Calculated properties

Within hybrid DFT (HSE06), Sr substituting for Ba in LiBa4Sb3O12 [Im-3m] (1 in 8) (remark: doubtful: it includes the strain energy of another functional's geometry) is found to have a substitution energy E_sub of 0.10 eV.
Lead substituting for gallium (Pb(Ga)) in MAX-phase V2GaC (1 in 8) was studied in DFT (r2SCAN), where its substitution energy E_sub equals 1.69 eV.
Within r2SCAN+rVV10, copper substituting for iron (CuFe) in β-LiFePO4 (1 in 4) (remark: doubtful: the reference from which the result counts may be unsound) is found to have a substitution energy E_sub of 1.04 eV.
Pd substituting for Ge in A15 Mo3Ge [Pm-3n] (1 in 8) was studied in PET-OMAD-S (machine-learned potential), where its substitution energy E_sub equals 0.79 eV.